compound & case & functional & remark & result \\
\hline
alpha-Al2O3 & Ni_i center, charge +2, spin 1, about S6 symmetry, nucleus: Al with 6 O at 1.81 to 2.08 Å, 2.83 Å from the atom with the most spin, mean of 6 alike & HSE06 & the sign means little, as η is near 1 & ²⁷Al CQ -2.51 MHz; quadrupolar asymmetry parameter ηQ 0.90 \\
wurtzite AlN & C_N–Ga_Al center, charge +1, spin 1, about C1 symmetry, nucleus: Al with 3 N at 1.85 to 1.86 Å and 1 C at 2.09 Å, 2.09 Å from the atom with the most spin & DD-PBE0 on HSE06 geometries & - & ²⁷Al CQ 14.2 MHz; atomic spin population (Voronoi partitioning) 0.075 electrons \\